Calculated properties

When rock-salt CsH is calculated with r²SCAN, the density is 3.417 g/cm³, the mean distance to the nearest neighbour is 3.193 Å, the lattice constant a is 6.385 Å and the mean distance from the H site to its 6 nearest neighbours is 3.193 Å. In experiments on it, the density is 3.42 g/cm³ (rock salt, direct determination) and a = 6.376 Å (rock salt, X-ray diffraction).
When RbKLu2S4 in C2/m is calculated with GGA-PBE, the density is 4.833 g/cm³, the mean distance to the nearest neighbour is 2.848 Å, the lattice constant a is 15.21 Å, the lattice constant b is 3.988 Å, the lattice constant c is 6.909 Å and the β of the conventional cell is 98.65 °.
When monoclinic GaB₃P₄ in Cm, no. 8 is calculated with r²SCAN, the density is 3.455 g/cm³, the mean distance to the nearest neighbour is 2.007 Å, the lattice constant a is 11.17 Å, the lattice constant b is 3.349 Å, the lattice constant c is 5.889 Å and the β of the conventional cell is 99.58 °.
We ran GGA-PBE on orthorhombic Ga₄As₃Sb in Amm2, no. 38 (remark: doubtful) and found that its density is 5.095 g/cm³.